an m-HfO$_{2}$ ($\bar{1}$11) slab in vacuum (P21/c, 6 cation layers) (bare, doped with 1 Ce for Hf per 44 Å² cell, dopants in the second cation layer) was studied in r²SCAN+rVV10 (remark: not checked against measurements), where its mean effective coordination number of Ce equals 6.7, its mean bond length of Ce equals 2.242 Å, its mean Bader charge of Ce equals 2.39 e and its mean change in the bond vectors far from the dopants equals 0.01 Å.